Calculated properties

We ran r2SCAN and r2SCAN+rVV10 on SbBO₃ [Cc] (remark: signs depend on the cell's orientation) and found that its electronic contribution to the Pockels coefficient r33 is -2.40 pm/V, its electronic contribution to the Pockels coefficient r51 is -1.01 pm/V, its electronic contribution to the Pockels coefficient r13 is -0.87 pm/V, its electronic contribution to the Pockels coefficient r23 is -0.32 pm/V, its electronic contribution to the Pockels coefficient r42 is -0.37 pm/V and its electronic contribution to the Pockels coefficient r21 is -1.02 pm/V.

We ran DFT-r2SCAN on Ti₂Zn₃O₇ [Cmc2₁] (remark: signs depend on the cell's orientation) and found that its electronic contribution to the Pockels coefficient r33 is 1.67 pm/V, its electronic contribution to the Pockels coefficient r42 is 0.58 pm/V, its electronic contribution to the Pockels coefficient r23 is 0.58 pm/V, its electronic contribution to the Pockels coefficient r13 is 0.60 pm/V and its electronic contribution to the Pockels coefficient r51 is 0.58 pm/V.

We ran r2SCAN and r2SCAN+rVV10 on CdAg₂SiTe₂Se₂ [C2] (remark: signs depend on the cell's orientation) and found that its electronic contribution to the Pockels coefficient r43 is 4.52 pm/V, its electronic contribution to the Pockels coefficient r32 is 4.34 pm/V, its electronic contribution to the Pockels coefficient r22 is 3.14 pm/V, its electronic contribution to the Pockels coefficient r41 is 2.65 pm/V, its electronic contribution to the Pockels coefficient r52 is 2.48 pm/V and its electronic contribution to the Pockels coefficient r63 is 2.53 pm/V.

When BiCa₂SbO₆ [R3] is calculated with DFT-r2SCAN (remark: signs depend on the cell's orientation), the electronic contribution to the Pockels coefficient r33 is 1.18 pm/V, the electronic contribution to the Pockels coefficient r51 is 0.45 pm/V, the electronic contribution to the Pockels coefficient r13 is 0.45 pm/V, the electronic contribution to the Pockels coefficient r11 is -0.16 pm/V, the electronic contribution to the Pockels coefficient r22 is -0.21 pm/V and the electronic contribution to the Pockels coefficient r41 is 0.00 pm/V.

When TiCa₅N₄F₂ [Amm2] is calculated with DFT-r2SCAN (remark: signs depend on the cell's orientation), the electronic contribution to the Pockels coefficient r23 is 2.24 pm/V, the electronic contribution to the Pockels coefficient r42 is 2.28 pm/V, the electronic contribution to the Pockels coefficient r33 is -1.15 pm/V, the electronic contribution to the Pockels coefficient r51 is -1.72 pm/V and the electronic contribution to the Pockels coefficient r13 is -1.82 pm/V.

When SrGeSe₂ [Pmc2₁] is calculated with r2SCAN and r2SCAN+rVV10 (remark: signs depend on the cell's orientation), the electronic contribution to the Pockels coefficient r51 is 2.74 pm/V, the electronic contribution to the Pockels coefficient r33 is 1.57 pm/V, the electronic contribution to the Pockels coefficient r13 is 1.62 pm/V, the electronic contribution to the Pockels coefficient r42 is 0.34 pm/V and the electronic contribution to the Pockels coefficient r23 is 0.30 pm/V.

We ran DFT-r2SCAN on LaSnF7 [P21] (remark: signs depend on the cell's orientation) and found that its electronic contribution to the Pockels coefficient r32 is -0.07 pm/V, its electronic contribution to the Pockels coefficient r12 is -0.07 pm/V, its electronic contribution to the Pockels coefficient r43 is -0.07 pm/V, its electronic contribution to the Pockels coefficient r52 is -0.07 pm/V, its electronic contribution to the Pockels coefficient r61 is -0.07 pm/V and its electronic contribution to the Pockels coefficient r22 is 0.29 pm/V.

We ran r2SCAN and r2SCAN+rVV10 on TaAg₃Te₂Se₂ [Cmm2] (remark: signs depend on the cell's orientation) and found that its electronic contribution to the Pockels coefficient r51 is 1.10 pm/V, its electronic contribution to the Pockels coefficient r33 is -1.01 pm/V, its electronic contribution to the Pockels coefficient r13 is 1.05 pm/V, its electronic contribution to the Pockels coefficient r42 is -0.14 pm/V and its electronic contribution to the Pockels coefficient r23 is -0.14 pm/V.

We ran DFT-r2SCAN on gallium antimonate (GaSbO₄) [I4₁md] (remark: signs depend on the cell's orientation) and found that its electronic contribution to the Pockels coefficient r33 is 0.05 pm/V, its electronic contribution to the Pockels coefficient r13 is 0.03 pm/V and its electronic contribution to the Pockels coefficient r51 is 0.02 pm/V.

We ran DFT-r2SCAN on Ta2Ru3Sn2 [R3m] (remark: signs depend on the cell's orientation) and found that its electronic contribution to the Pockels coefficient r33 is -1.64 pm/V, its electronic contribution to the Pockels coefficient r51 is 0.38 pm/V, its electronic contribution to the Pockels coefficient r13 is 0.36 pm/V and its electronic contribution to the Pockels coefficient r22 is -0.09 pm/V.

When Ag₃SeO₄F [P4̄3m] is calculated with DFT-r2SCAN (remark: signs depend on the cell's orientation), the electronic contribution to the Pockels coefficient r41 is 2.31 pm/V.

We ran DFT-r2SCAN on Zn₂MgS₃ [Cmc2₁] (remark: signs depend on the cell's orientation) and found that its electronic contribution to the Pockels coefficient r33 is 1.04 pm/V, its electronic contribution to the Pockels coefficient r42 is -0.47 pm/V, its electronic contribution to the Pockels coefficient r23 is -0.48 pm/V, its electronic contribution to the Pockels coefficient r51 is -0.43 pm/V and its electronic contribution to the Pockels coefficient r13 is -0.44 pm/V.

We ran r2SCAN and r2SCAN+rVV10 on C₂H₄AgN₅O₅ [Cc] (remark: signs depend on the cell's orientation) and found that its electronic contribution to the Pockels coefficient r11 is 1.49 pm/V, its electronic contribution to the Pockels coefficient r53 is 0.59 pm/V, its electronic contribution to the Pockels coefficient r42 is -0.47 pm/V, its electronic contribution to the Pockels coefficient r51 is 0.61 pm/V, its electronic contribution to the Pockels coefficient r31 is 0.70 pm/V and its electronic contribution to the Pockels coefficient r33 is -0.53 pm/V.

We ran DFT-r2SCAN on Zn3BeS4 [I-42m] (remark: signs depend on the cell's orientation) and found that its electronic contribution to the Pockels coefficient r41 is 1.05 pm/V and its electronic contribution to the Pockels coefficient r63 is 1.05 pm/V.

We ran DFT-r2SCAN on chalcopyrite silver aluminum sulfide (remark: signs depend on the cell's orientation) and found that its electronic contribution to the Pockels coefficient r41 is -0.52 pm/V and its electronic contribution to the Pockels coefficient r63 is -0.48 pm/V.

We ran DFT-r2SCAN on GeSiO₄ [P3₁21] (remark: signs depend on the cell's orientation) and found that its electronic contribution to the Pockels coefficient r11 is -0.54 pm/V and its electronic contribution to the Pockels coefficient r41 is 0.00 pm/V.